Calculated properties

According to ωB97M-V//r2SCAN+rVV10, the reaction O-SiH3* + N2H4 → O-SiH2(NHNH2)* + H2 (co-reactant's ligand exchange; following O-H* + SiH3(NiPr2) → O-SiH3* + HNiPr2; the grafted Si is bonded to one O of the surface) on low-cristobalite SiO2(101) with 4.9 single silanol groups per square nanometre (1.63 nm² surface cell) (remark: r2SCAN+rVV10 missed its lab check on barriers; a higher saddle may lie on the way) has a barrier height referenced to the adsorbed state of 1.54 eV, a transition-state energy relative to the separated reactants of 0.69 eV and an activation energy of the reverse reaction starting from the adsorbed products of 1.58 eV.
At the RPBE//r2SCAN+rVV10 level, the reaction SiH3CH3(g) → SiH2CH3* + H* (dissociative adsorption) at the two atoms of one dimer (bare Si and bare Si) on clean strained-Si (001) surface (2×1, −3.0% in-plane strain) (2.22 nm² surface cell) (remark: r2SCAN+rVV10 missed its lab check on barriers) shows a barrier height referenced to the adsorbed state of 0.38 eV, a transition-state energy relative to the separated reactants of 0.35 eV and a reverse barrier of 1.91 eV.
At the RPBE//r2SCAN+rVV10 level, the reaction SiMe3Cl → SiMe3* + Cl* (SiMe3Cl = chlorotrimethylsilane) on bare W(110) slab (1.13 nm² supercell) (remark: r2SCAN+rVV10 missed its lab check on barriers) shows a surface reaction barrier starting from the adsorbed state of 0.73 eV and a transition-state energy relative to the separated reactants of 0.99 eV.
According to rev-vdW-DF2//r2SCAN+rVV10, the reaction SiH2Cl* → SiHCl* + H* (decomposition of an adsorbed fragment; the group's H moves to a surface Ge atom that is three or more bonds from its site, and its Si atom bonds to a surface Ge atom that is three or more bonds from its site) at the two atoms of one dimer (Ge-SiH2Cl and Ge-Cl) on otherwise clean Si(001)-(2×1) with a Ge top layer (2.36 nm² surface cell) (remark: r2SCAN+rVV10 missed its lab check on barriers; a lower path may exist; a state with two lone dangling bonds may have a lower, spin-polarized form) has an activation energy barrier (Ea) of 2.03 eV.
According to HSE06-D3(BJ)//r2SCAN+rVV10, the reaction AsH3 → AsH2* + H* (with the H going to the surface's O) on amorphous Al2O3 surface with an OH density of 7.2 nm⁻² (1.11 nm² supercell) (remark: r2SCAN+rVV10 missed its lab check on barriers; a lower path may exist; one patch of a glass that a learned potential made; the slab has a lower form) has a surface reaction barrier starting from the adsorbed state of 1.29 eV and a transition-state energy relative to the separated reactants of 0.81 eV.
According to RPBE//r2SCAN+rVV10, the etch step HF(g) → F (on 1 Ir) + H (on 1 O) (HF splitting its H-F bond, starting over Ir and O) on Ir(111), with a quarter layer of O in fcc hollows (2×2) (1.02 nm² surface cell) (remark: not checked against measurements) has an E(TS) − E(adsorbed state) of 0.25 eV, a transition-state energy relative to the separated reactants of 0.31 eV, a reverse barrier of 0.33 eV and an overall activation barrier (maximum energy increase from any state to a subsequent one) of 0.31 eV.
At the optB88-vdW//r2SCAN+rVV10 level, the reaction MoOCl3* + H2 → MoHOCl2* + HCl on amorphous HfO2 surface with 6.7 OH groups per nm² following the reaction MoOCl4 → MoOCl3* + Cl* (1.19 nm² supercell) (remark: not checked against measurements; a lower path may exist; one patch of a glass that a learned potential made; the precursor's own reaction is doubtful; the reference surface relaxed to a lower form) shows a surface reaction barrier starting from the adsorbed state of 1.25 eV and a transition-state energy relative to the separated reactants of 1.21 eV.
At the RPBE//r2SCAN+rVV10 level, the reaction H* + H* → H2(g) (recombinative desorption) at neighbouring atoms of two dimers in one row (Si-H and C-H) on H-covered Si(001)-2×1 (2.36 nm² cell) (remark: r2SCAN+rVV10 missed its lab check on barriers) shows an activation energy barrier (Ea) of 2.98 eV and an activation energy of the reverse reaction starting from the adsorbed products of 0.47 eV.
According to optB88-vdW//r2SCAN+rVV10, the reaction H2 → H* + H* on bare Cu(110) (1.08 nm² cell) (remark: r2SCAN+rVV10 missed its lab check on barriers) has a surface reaction barrier starting from the adsorbed state of 0.57 eV and a transition-state energy relative to the separated reactants of 0.59 eV.
According to HSE06-D3(BJ)//r2SCAN+rVV10, the reaction GeCl4 → GeCl3* + Cl* on Ge(100) (2×1) reconstructed surface with every dimer atom capped by one H (1.28 nm² supercell) (remark: r2SCAN+rVV10 missed its lab check on barriers; from a constrained structure, not a true saddle) has a surface reaction barrier starting from the adsorbed state of 1.17 eV and a transition-state energy relative to the separated reactants of 0.64 eV.
According to r2SCAN+rVV10, the reaction Hf(MeCp)2Me(OMe) → C14H19HfO* + H* (by C-H scission, with the H going to the surface's N; Hf(MeCp)2Me(OMe) = methoxo(methyl)bis(methylcyclopentadienyl)hafnium) on clean TiN(100) (1.16 nm² supercell) (remark: this method missed its lab check on barriers) has a surface reaction barrier starting from the adsorbed state of 1.03 eV and a transition-state energy relative to the separated reactants of -0.38 eV.
According to RPBE//r2SCAN+rVV10, the etch step (*N)SiF3 + H2O(g) → *NH + SiF3(OH)(g) (H2O breaking the last Si-N back bond; once the site has reacted with 2 HF) on (0001) face of beta-Si3N4 carrying 6.0 OH and 6.0 NH groups per square nanometer (1.50 nm² surface cell) (remark: r2SCAN+rVV10 missed its lab check on barriers; the surface is metastable, as it has a lower form) has an E_act (adsorbed reactants → TS) of 1.61 eV, a transition-state energy relative to the separated reactants of 1.46 eV and a reverse barrier height measured from the adsorbed product state of 2.41 eV.
According to r2SCAN+rVV10, the reaction Ru(CO)3(dmbd·H)* + H2 → RuH(CO)3(dmbd·H)* + H* (with that H on an atom that held the fragment) on amorphous Ta2O5 with 4.7 OH per nm², carrying the product of O-H* + Ru(dmbd)(CO)3 → O-Ru(CO)3(dmbd·H)* (1.27 nm² supercell) (remark: not checked against measurements; one patch of a glass that a learned potential made; the precursor's own reaction is doubtful; the saddle may be that of another motion; the slab has a lower form) has a surface reaction barrier starting from the adsorbed state of 1.00 eV and a transition-state energy relative to the separated reactants of 0.89 eV.
According to rev-vdW-DF2//r2SCAN+rVV10, the reaction aniline → NHPh* + H* (by N-H scission, on the surface's metal atoms) on Mo(110), with half a layer of O in threefold hollows (2×1) (1.12 nm² cell) (remark: r2SCAN+rVV10 missed its lab check on barriers) has a surface reaction barrier starting from the adsorbed state of 1.10 eV and a transition-state energy relative to the separated reactants of -0.12 eV.
According to HSE06-D3(BJ)//r2SCAN+rVV10, the reaction H* + H* → H2(g) (recombinative desorption) at two bonded surface atoms (Ga-H and N-H) on otherwise clean GaN(10-10) under −3.0% in-plane strain (1.24 nm² surface cell) (remark: r2SCAN+rVV10 missed its lab check on barriers) has an activation energy barrier (Ea) of 2.63 eV and an activation energy of the reverse reaction starting from the adsorbed products of 0.74 eV.
At the r2SCAN on r2SCAN+rVV10 geometries level, the reaction P-O + H2O → P-OH + H-O of one molecule with one P-O bond in BPSG (Si28B6P4O75 model, Si:B:P = 14:3:2) (single representative site, bond length 1.57 Å, bond angle 127° at the leaving O, nearest neighbors 4 O for the attacked P and 1 P and 1 Si for the leaving O) (remark: barely checked against measurements; the glass is a bond-switching model; other bonds change too; probably about 0.2 eV too low, to judge by coupled cluster on molecules; the highest of 3 saddles; the H passes by way of another atom; includes the molecule's move from another atom, where it may react more easily; a higher saddle may lie on the way) shows an activation barrier ΔE‡ referenced to the molecule's most stable precursor state at the bond of 1.66 eV.
At the r2SCAN+rVV10 level, the reaction MoOCl4 → MoOCl3* + Cl* on bare Co(0001) (0.84 nm² cell) (remark: this method missed its lab check on barriers; a lower path may exist; its electronic state is in doubt; the adsorbed molecule has a nearly broken bond) shows a surface reaction barrier starting from the adsorbed state of 0.35 eV.